[r2SCAN, harmonic] antiperovskite Ca3GeN: lowest zone-centre optical mode frequency calculated with r2SCAN (negative if imaginary) = 118 cm⁻¹, highest Γ-point phonon frequency without LO-TO splitting (r2SCAN) = 351 cm⁻¹, lowest phonon frequency at cell-doubling wave vectors from r2SCAN (negative values denote imaginary modes) = 42 cm⁻¹, most negative vibrational frequency with the r2SCAN meta-GGA (0 if all frequencies are real) = 0 cm⁻¹, maximum phonon frequency (r2SCAN) = 424 cm⁻¹, centre of gravity of the r²SCAN vibrational density of states = 198 cm⁻¹
[r2SCAN, harmonic] cubic ZrP2O7 (space group Pa-3, No. 205): lowest zone-centre optical mode frequency calculated with r2SCAN (negative if imaginary) = -48 cm⁻¹, highest Γ-point phonon frequency without LO-TO splitting (r2SCAN) = 1283 cm⁻¹, lowest phonon frequency at cell-doubling wave vectors from r2SCAN (negative values denote imaginary modes) = -83 cm⁻¹, most negative vibrational frequency with the r2SCAN meta-GGA (0 if all frequencies are real) = -83 cm⁻¹, maximum phonon frequency (r2SCAN) = 1287 cm⁻¹
[r2SCAN, harmonic] zirconium silver nitride Zr3AgN (space group Cmcm, No. 63): lowest zone-centre optical mode frequency calculated with r2SCAN (negative if imaginary) = 89 cm⁻¹, highest Γ-point phonon frequency without LO-TO splitting (r2SCAN) = 526 cm⁻¹, lowest phonon frequency at cell-doubling wave vectors from r2SCAN (negative values denote imaginary modes) = 52 cm⁻¹, most negative vibrational frequency with the r2SCAN meta-GGA (0 if all frequencies are real) = 0 cm⁻¹, maximum phonon frequency (r2SCAN) = 531 cm⁻¹, centre of gravity of the r²SCAN vibrational density of states = 218 cm⁻¹
[r2SCAN, harmonic] sodium gold arsenide Na2AuAs (space group Cmcm, No. 63): lowest zone-centre optical mode frequency calculated with r2SCAN (negative if imaginary) = 48 cm⁻¹, highest Γ-point phonon frequency without LO-TO splitting (r2SCAN) = 232 cm⁻¹, lowest phonon frequency at cell-doubling wave vectors from r2SCAN (negative values denote imaginary modes) = 32 cm⁻¹, most negative vibrational frequency with the r2SCAN meta-GGA (0 if all frequencies are real) = 0 cm⁻¹, maximum phonon frequency (r2SCAN) = 247 cm⁻¹, centre of gravity of the r²SCAN vibrational density of states = 124 cm⁻¹
[r2SCAN, harmonic] barium lutetium oxide Ba3Lu2O6 (space group I4/mmm, No. 139): lowest zone-centre optical mode frequency calculated with r2SCAN (negative if imaginary) = 54 cm⁻¹, highest Γ-point phonon frequency without LO-TO splitting (r2SCAN) = 579 cm⁻¹, lowest phonon frequency at cell-doubling wave vectors from r2SCAN (negative values denote imaginary modes) = -32 cm⁻¹, most negative vibrational frequency with the r2SCAN meta-GGA (0 if all frequencies are real) = -32 cm⁻¹, maximum phonon frequency (r2SCAN) = 670 cm⁻¹
[r2SCAN, harmonic] La3SbI3 (space group I4132, No. 214): lowest zone-centre optical mode frequency calculated with r2SCAN (negative if imaginary) = 31 cm⁻¹, highest Γ-point phonon frequency without LO-TO splitting (r2SCAN) = 171 cm⁻¹, lowest phonon frequency at cell-doubling wave vectors from r2SCAN (negative values denote imaginary modes) = 23 cm⁻¹, most negative vibrational frequency with the r2SCAN meta-GGA (0 if all frequencies are real) = 0 cm⁻¹, maximum phonon frequency (r2SCAN) = 171 cm⁻¹, centre of gravity of the r²SCAN vibrational density of states = 90 cm⁻¹
[r2SCAN, harmonic] La2Rh3Si5 (space group Ibam): lowest zone-centre optical mode frequency calculated with r2SCAN (negative if imaginary) = 78 cm⁻¹, highest Γ-point phonon frequency without LO-TO splitting (r2SCAN) = 369 cm⁻¹, lowest phonon frequency at cell-doubling wave vectors from r2SCAN (negative values denote imaginary modes) = 57 cm⁻¹, most negative vibrational frequency with the r2SCAN meta-GGA (0 if all frequencies are real) = 0 cm⁻¹, maximum phonon frequency (r2SCAN) = 369 cm⁻¹, centre of gravity of the r²SCAN vibrational density of states = 206 cm⁻¹
[r2SCAN, harmonic] yttrium silicide YSi3 (space group Cmcm, No. 63): lowest zone-centre optical mode frequency calculated with r2SCAN (negative if imaginary) = 28 cm⁻¹, highest Γ-point phonon frequency without LO-TO splitting (r2SCAN) = 455 cm⁻¹, lowest phonon frequency at cell-doubling wave vectors from r2SCAN (negative values denote imaginary modes) = -67 cm⁻¹, most negative vibrational frequency with the r2SCAN meta-GGA (0 if all frequencies are real) = -67 cm⁻¹, maximum phonon frequency (r2SCAN) = 457 cm⁻¹
[r2SCAN, harmonic] Bi4HfSi5O18 (space group Pm, No. 6): lowest zone-centre optical mode frequency calculated with r2SCAN (negative if imaginary) = -19 cm⁻¹, highest Γ-point phonon frequency without LO-TO splitting (r2SCAN) = 1053 cm⁻¹, lowest phonon frequency at cell-doubling wave vectors from r2SCAN (negative values denote imaginary modes) = -47 cm⁻¹, most negative vibrational frequency with the r2SCAN meta-GGA (0 if all frequencies are real) = -47 cm⁻¹, maximum phonon frequency (r2SCAN) = 1096 cm⁻¹
[r2SCAN+rVV10, harmonic] Y3GeN2 (space group P63/mmc): lowest zone-centre optical mode frequency calculated with r2SCAN (negative if imaginary) = 54 cm⁻¹, highest Γ-point phonon frequency without LO-TO splitting (r2SCAN) = 488 cm⁻¹, lowest phonon frequency at cell-doubling wave vectors from r2SCAN (negative values denote imaginary modes) = 20 cm⁻¹, most negative vibrational frequency with the r2SCAN meta-GGA (0 if all frequencies are real) = 0 cm⁻¹, maximum phonon frequency (r2SCAN) = 496 cm⁻¹, centre of gravity of the r²SCAN vibrational density of states = 247 cm⁻¹
[r2SCAN+rVV10, harmonic] LaAuZnAs2 (space group P3m1): lowest zone-centre optical mode frequency calculated with r2SCAN (negative if imaginary) = 45 cm⁻¹, highest Γ-point phonon frequency without LO-TO splitting (r2SCAN) = 188 cm⁻¹, lowest phonon frequency at cell-doubling wave vectors from r2SCAN (negative values denote imaginary modes) = -24 cm⁻¹, most negative vibrational frequency with the r2SCAN meta-GGA (0 if all frequencies are real) = -24 cm⁻¹, maximum phonon frequency (r2SCAN) = 225 cm⁻¹
[r2SCAN+rVV10, harmonic] intermetallic LaMg3Ir (space group Pnma, No. 62): lowest zone-centre optical mode frequency calculated with r2SCAN (negative if imaginary) = 42 cm⁻¹, highest Γ-point phonon frequency without LO-TO splitting (r2SCAN) = 307 cm⁻¹, lowest phonon frequency at cell-doubling wave vectors from r2SCAN (negative values denote imaginary modes) = 27 cm⁻¹, most negative vibrational frequency with the r2SCAN meta-GGA (0 if all frequencies are real) = 0 cm⁻¹, maximum phonon frequency (r2SCAN) = 313 cm⁻¹, centre of gravity of the r²SCAN vibrational density of states = 165 cm⁻¹